Simulation summary

crystal	space group	system	theory	remark	result	experiment
francium potassium niobium oxide (FrK2NbO4)	I-42m	(100) surface, t_film = 13.0 Å	r²SCAN	-	IP 5.64 eV	-
GeSi11	C222	Bi_Ge center, 1 in every 4 substituted	PET-MAD-S 1.6 (machine-learned potential)	-	substitutional energy 1.44 eV	-
intermetallic Au5Ag4Al(110)	P4/mmm	t_film = 4.2 Å	DFT-LDA	-	work function φ 4.86 eV	-
strontium iridium silicide (SrIr2Si2)	I4/mmm	neutral Si_Ir center, 45-atom cell, chemical potentials of the pure elements	r2SCAN+SOC	doubtful: it includes the strain energy of another functional's geometry	formation energy E_f 2.87 eV	-
La4Co2PdAuC2	I4/mmm	-	r²SCAN	doubtful: the cell and its end members may not have kept one structure	ΔE_mix vs. P4/mmm La2CoPdC and P4/mmm La2CoAuC -0.240 meV atom⁻¹	-
Na2Li2ZrSO3	Cm	-	MACE-MPA-0+D3(BJ) (machine-learned potential)	-	cell volume per atom 13.1 Å³ per atom	-
BeMg2SeS2	Cm	-	HSE	-	theoretical density 2.663 g/cc; average nearest-neighbour interatomic distance 2.287 Å; unit cell dimension a 20.41 Å; b lattice parameter 3.874 Å; lattice parameter c 6.702 Å; angle between the a and c axes of the conventional cell 109.2 deg	-
zirconium titanium germanide (ZrTi3Ge2)	I4mm	neutral N_i center, 30-atom supercell	r²SCAN	-	max. displacement of host atoms 0.209 Å	-
intermetallic Fe4CoNi11	P4/mmm	-	optB88-vdW	-	mean density of states in a window of roughly ±0.4 eV centred on EF 0.893 states/eV per atom; electron spin polarization in an energy window around EF -56.85 %; largest single-site spin moment (m_max) 2.799 μB	-
gold oxide (Au3O4)	P2_1/c	(001) surface, t_film = 8.1 Å	r²SCAN	-	average nearest-neighbour interatomic distance 1.984 Å; extent of the slab's atomic coordinates along the surface normal 7.661 Å; shortest interatomic contact 1.934 Å	-
indium gallium phosphide (In2GaP3)	Pmm2	neutral V_Ga center, 24-atom supercell	HSE	doubtful	calculated largest energy gap near the Fermi level 1.138 eV	-
CoNi2Sn4	C2/m	(110) surface, 7.6 Å film	GAM	-	work function φ 4.25 eV	-
CaScCuS2Te	Cmcm	Bi_Te center, 1 in every 6 substituted	r²SCAN	-	unit cell dimension a 3.801 Å; b lattice parameter 13.68 Å; lattice parameter c 10.53 Å; mean dopant-site bond length (CN = 2) 2.615 Å; change in cell volume per atom 0.771 %	-
Y4ScSe7	Cm	neutral Y vacancy (site 1 of 4), 36-atom cell, from the pure elements	r²SCAN	-	formation energy E_f 3.48 eV	-
Sr3Ga3Ge2TaO14	P321	Sn_Ga center, 1 in every 6 substituted	GGA-PBEsol	-	calculated largest energy gap near the Fermi level 3.034 eV; calculated electronic gap between occupied and empty levels 0.000 eV	-
nickel silicide (Ni5Si)	-	film with its surfaces parallel to the (010) planes, roughly 11 Å in thickness, outermost Ni sites occupied by Cu	HSE	-	work function φ 4.23 eV	-
intermetallic PdAu7	Fm-3m	Pt_Pd center, 1 in every 4 substituted	GGA-PBEsol	-	mean density of states in a window of roughly ±0.4 eV centred on EF 0.283 states/eV per atom	-
hafnium oxide (HfO2)	Pca2_1	(110) surface, t_film = 7.2 Å	DFT-LDA	-	electron affinity (EA) 2.11 eV	HfO2 (phase not stated): electron affinity = 2.7 eV
NiIn2GeO6	R3	Ga substituting for Ge, 1 in 4	r²SCAN	-	substitutional energy 0.64 eV	-
ZrTi6Sn3Si	R3m	-	PET-OMAD-S (machine-learned potential)	-	Hill-averaged shear modulus GH 52.97 GPa; VRH Young's modulus 137.8 GPa; highest Γ-point phonon frequency of the simulation cell 358.0 cm⁻¹; ΔE_mix vs. R-3m ZrTi6Sn4 and R-3m ZrTi6Si4 -1.098 meV atom⁻¹; Poisson's ratio from the Hill-averaged bulk and shear moduli 0.301; aggregate compressional wave velocity VP 5.365 km s⁻¹	-
intermetallic Mg2YPd4Al	R-3m	-	r2SCAN+D3(BJ)	-	mean density of states in a window of roughly ±0.2 eV centred on EF 0.385 states/eV per atom	-
Ga2Al2B2As5P	C2	-	PET-OMAD-S (machine-learned potential)	-	bulk modulus B0 85 GPa	-
strontium magnesium sulfide (Sr2MgS3)	P-3m1	-	PBEsol+D3(BJ)	doubtful: it includes the strain energy of another functional's geometry	formation energy from the elements -2.06 eV atom⁻¹	-
PdTe2	P-3m1	W substituting for Pd, 1 in 9	r²SCAN	doubtful: a missing or small moment may come from starting with too little spin, or none	mean density of states in a window of roughly ±0.4 eV centred on EF 0.535 states/eV per atom	-